First-principles data

Crystal	Space group	System	Method	O–O separation in the most stable configuration found [angstrom]
Ru	P63/mmc	O–O interstitial–interstitial complex, supercell, N_sites = 96	r2SCAN	3.10